Within PBEsol+U, a Rh$_{Bi}$ center in α-BiFeO$_3$ (1 in 8) is found to have a net μ$_{spin}$ per cell of 0.000 μ_B and a largest local magnetic moment (spin contribution) of 4.175 μ_B.
Au substituting for Cd (next to 4 S) in Mg2Cd3S4Te (I-4m2) (1 in 15) was studied in PBEsol, where its net μ$_{spin}$ per cell equals 0.972 μ_B and its largest local magnetic moment (spin contribution) equals 0.117 μ_B.
Within MVS, Mn substituting for Ni (next to 12 Ni) in Ni7Sn (Fm-3m) (1 in 28) (remark: doubtful) is found to have a net μ$_{spin}$ per cell of 17.85 μ_B.
A Bi$_{V}$ center (site 2 of 2) in Mo$_2$V$_2$S$_3$Se$_5$ (Pm) (1 in 4) was studied in HSE06+D3(BJ) (remark: doubtful), where its net μ$_{spin}$ per cell equals 2.502 μ_B.
A Co$_{S}$ center in GaS (R$\bar{3}$m) (1 in 14) was studied in rVV10, where its net μ$_{spin}$ per cell equals 1 μ_B and its largest local magnetic moment (spin contribution) equals 1.196 μ_B.
A neutral Va$_{Mn}$ center (10-fold site) in BaSr$_2$Mn$_2$Si$_4$O$_{14}$ (C2) (46-atom cell) was studied in r²SCAN, where its net μ$_{spin}$ per cell equals 9 μ_B and its largest local magnetic moment (spin contribution) equals 2.627 μ_B.
Within TASK, a Zr$_{Cd}$ center in chalcopyrite CdGeAs$_2$ (I$\bar{4}$2d) (1 in 8) is found to have a net μ$_{spin}$ per cell of 1.926 μ_B and a largest local magnetic moment (spin contribution) of 0.837 μ_B.
A Mo$_{Ge}$ center in half-Heusler TiPtGe (F$\bar{4}$3m) (25% Mo) was studied in r²SCAN (remark: doubtful: the moment doesn't fit the electron count, so bands are partly filled on this k-mesh), where its net μ$_{spin}$ per cell equals 1.75 μ_B and its largest local magnetic moment (spin contribution) equals 1.272 μ_B.
A Bi$_{Te}$ center in SrLaAgSTe$_2$ (Cmcm) (1 in 12) was studied in r²SCAN (remark: doubtful), where its net μ$_{spin}$ per cell equals 1 μ_B and its largest local magnetic moment (spin contribution) equals 0.267 μ_B.
Within r²SCAN, Ag substituting for Zn (site 3 of 4) in BeZn4S3Te2 (R3m) (25% Ag) (remark: doubtful) is found to have a net μ$_{spin}$ per cell of 0.347 μ_B and a largest local magnetic moment (spin contribution) of 0.179 μ_B.
A neutral Ca vacancy (next to 1 As, 3 Br and 2 P) in Ca4PAsBr2 (P2/m) (32-atom cell) was studied in HLE16, where its net μ$_{spin}$ per cell equals 2 μ_B and its largest local magnetic moment (spin contribution) equals 0.331 μ_B.
Within TM, Zn substituting for In in Fr2ScInBr6 (Fm-3m) (1 in 4) (remark: doubtful: the moment doesn't fit the electron count, so bands are partly filled on this k-mesh) is found to have a net μ$_{spin}$ per cell of 0.756 μ_B and a largest local magnetic moment (spin contribution) of 0.276 μ_B.
A Sc$_{Ti}$ center in TiMnPtAl (F$\bar{4}$3m) (1 in 8) was studied in v2-sregTM (remark: doubtful: the moment doesn't fit the electron count, so bands are partly filled on this k-mesh), where its net μ$_{spin}$ per cell equals 0.778 μ_B and its largest local magnetic moment (spin contribution) equals 0.130 μ_B.
Within WC, a Ge$_{Ga}$ center in CuGa$_2$AsS$_2$ (I$\bar{4}$m2) (1 in 10) (remark: doubtful: the moment doesn't fit the electron count, so bands are partly filled on this k-mesh) is found to have a net μ$_{spin}$ per cell of 0.643 μ_B and a largest local magnetic moment (spin contribution) of 0.127 μ_B.
Within BEEF-vdW, a Pb$_{Ga}$ center in MnGaGe (P4/nmm) (1 in 8) (remark: doubtful) is found to have a net μ$_{spin}$ per cell of 19.77 μ_B.
Within PBEsol, a neutral Li interstitial in NaSrAs (F-43m) (24-atom cell) (remark: doubtful) is found to have a net μ$_{spin}$ per cell of 0.333 μ_B and a largest local magnetic moment (spin contribution) of 0.034 μ_B.
Within AM05, a neutral Cu interstitial in BaNb2O6 (C2/m) (27-atom cell) (remark: doubtful) is found to have a net μ$_{spin}$ per cell of 0.000 μ_B and a largest local magnetic moment (spin contribution) of 0.000 μ_B.
A Zn$_{Li}$ center (site 2 of 2) in CsLi$_2$YBr$_6$ (P1) (1 in 6) was studied in LDA, where its net μ$_{spin}$ per cell equals 1 μ_B and its largest local magnetic moment (spin contribution) equals 0.468 μ_B.
Within HSE06, an Al$_{Fe}$ center in Sc$_2$FePt (Fm$\bar{3}$m) (1 in 8) (remark: doubtful) is found to have a net μ$_{spin}$ per cell of 2.855 μ_B.
Within HSE06, a vanadium-for-chromium substitution (4-fold site) in MgCr$_5$Se$_8$ (I$\bar{4}$m2) (1 in 10) is found to have a net μ$_{spin}$ per cell of 31 μ_B and a largest local magnetic moment (spin contribution) of 3.916 μ_B.
Ag substituting for Cd (site 3 of 3) in Cd3Hg4ZnS8 (Pm) (1 in 6) was studied in r²SCAN (remark: doubtful), where its net μ$_{spin}$ per cell equals 0.473 μ_B and its largest local magnetic moment (spin contribution) equals 0.068 μ_B.
Ga substituting for Ge in GeSiO4 (I-4) (1 in 5) was studied in DD-RSH-CAM, where its net μ$_{spin}$ per cell equals 1 μ_B and its largest local magnetic moment (spin contribution) equals 0.238 μ_B.
A neutral Va$_{I}$ center (next to 1 Ge and 2 Sr) in a sheet of SrGe$_2$I$_6$ (27-atom cell) was studied in r²SCAN, where its net μ$_{spin}$ per cell equals 1 μ_B and its largest local magnetic moment (spin contribution) equals 0.271 μ_B.
Zn substituting for Co in CoPt3 (Pm-3m) (1 in 8) was studied in HSE12s (remark: doubtful), where its net μ$_{spin}$ per cell equals 25.65 μ_B.